DFT results

r2SCAN run on cubic BP, N_i, q = -1 (remark: rough, as an atom is too loosely held to be harmonic) finished: smallest eigenvalue of the on-site force-constant matrix of N = 1.3 eV/Å², on-site force constant of N along the intermediate principal axis = 9.9 eV/Å², largest eigenvalue of the on-site force-constant matrix of N = 81.3 eV/Å²